When the reaction Ru(acac)3(g) + 27/10 SiH4(g) → Ru(s) + 27/10 SiH3OC(CH3)(CHC(CH3)(O))(g) + 3/10 CO2(g) + 6/5 CH4(g) (acac: acetylacetonate) is calculated with r2SCAN+rVV10//rev-vdW-DF2 (remark: this method missed its lab check, putting depositions too far uphill), the electronic reaction energy is -2.47 eV, the reaction free energy with each gas at 1 bar (200 °C) is -2.90 eV, the reaction free energy with each gas at 1 bar (300 °C) is -3.03 eV and the reaction free energy with each gas at 1 bar (400 °C) is -3.16 eV. We ran r2SCAN+rVV10//rev-vdW-DF2 on the reaction NiCl2(g) → NiCl2(s) (remark: this method missed its lab check, putting depositions too far uphill) and found that its electronic reaction energy is -2.61 eV, its reaction free energy with each gas at 1 bar (200 °C) is -1.61 eV, its reaction free energy with each gas at 1 bar (300 °C) is -1.41 eV and its reaction free energy with each gas at 1 bar (400 °C) is -1.22 eV.